At the PBE+U level, Zr₂Ni₃O₈ (space group No. 15) shows a lattice parameter along the a axis of 20.13 Å, a lattice parameter b of 5.597 Å, a length of lattice vector c of 5.142 Å and a ∠(a, c) of the conventional cell of 97.50 deg.

According to DFT (r2SCAN), a two-dimensional crystal of AlCl₃ (in-plane ε_xx = ε_yy = -2%) (remark: without LO-TO splitting) has an ω_max(Γ) of 509 cm-1.

According to PET-MAD-S 1.6 (machine-learned potential), Ta₂I (space group No. 12) (remark: without LO-TO splitting) has an ω_max(Γ) of 212 cm-1.

At the DFT-PBE level, HfZr3O8 (space group Pmm2) (remark: doubtful) shows a hole effective mass m_h* harmonically averaged over directions of 1.549 m₀.

At the DFT-PBEsol level, LiNiSSe (space group No. 156) shows a mean atomic volume of 15.3 A^3/atom.

At the DFT-PBE level, a sheet of BiSb5Te9 (-2% uniaxial strain in its plane, at right angles to a shortest lattice vector) shows a computed minimum direct band gap of 0.874 eV.

At the DFT-PBE level, YGaAlN₃ (space group No. 44) (remark: without LO-TO splitting) shows an ω_max(Γ) of 603 cm-1.

According to DFT-PBEsol, Sc₂InAlN₄ (space group No. 123) (in the Sc₂GaAlN₄ lattice) has a G_Hill of 171.6 GPa, an isotropic Young's modulus in the Voigt–Reuss–Hill (VRH) scheme of 426.7 GPa, a c11 of 533.7 GPa, a c12 of 162.1 GPa and a c13 of 155.8 GPa.